When hexagonal InSeI [P6_3mc] is calculated with r2SCAN+rVV10, the formation energy is -0.63 eV/atom.

We ran r2SCAN+rVV10 on orthorhombic PrLuSe3 [Cmcm] and found that its density is 7.02 g/cm³ and its energy above competing phases is -8 meV/atom.

When RbMnTe2 [I-4m2] is calculated with r2SCAN+rVV10, the largest atomic moment is 4.13 μB, the magnetisation is 0.34 T, the size of the spin polarisation at Fermi level is 100 % and the lead of parallel spins over the best other order is 29 meV per magnetic atom.

When monoclinic CrPSe3 [C2/m] is calculated with r2SCAN, the formation energy is -0.41 eV/atom.